First-principles data

1. tetragonal Ba2 O4 Pb1 Pd1 (I4/mmm, #139): r2SCAN formation energy -1.92 eV/atom